PBEsol+D3(BJ) run on Ba2GeTe4 (P21/m, #11) (remark: doubtful: it includes the strain energy of another functional's geometry) finished: formation energy = -1.0 eV atom⁻¹
LDA run on In3PSb2 (P3m1, #156) finished: formation energy = -0.1 eV atom⁻¹
vdW-DF2 run on Ba2Au (P-3m1, #164) finished: formation energy = -0.7 eV atom⁻¹
r²SCAN run on Li3Cu (Pmm2) finished: formation energy = 0.1 eV atom⁻¹
r2SCAN+D3(BJ)-ATM run on Mg4Zn2Te3S3 (P1, #1) finished: formation energy = -1.1 eV atom⁻¹
r²SCAN run on CaBiBS4 (C2/m) finished: formation energy = -1.0 eV atom⁻¹
GGA-PBEsol run on CaHgF4 (P4/mmm, #123), 1/1 SL finished: formation energy = -2.7 eV atom⁻¹
HSE run on Pb4Ta2O9 (P63/m, #176) finished: formation energy = -1.9 eV atom⁻¹
LDA run on VWRhPt (Pmmm, #47) finished: formation energy = -0.4 eV atom⁻¹
MACE-MPA-0 (machine-learned potential) run on D022 titanium trialuminide (I4/mmm, #139) finished: formation energy = -0.4 eV atom⁻¹; vs measured: formation enthalpy -34 kcal/mol
GGA-PBEsol run on LaPdNiP2 (I-4m2, #119) finished: formation energy = -1.0 eV atom⁻¹
WC run on BaCdO2 (P3121, #152) finished: formation energy = -1.9 eV atom⁻¹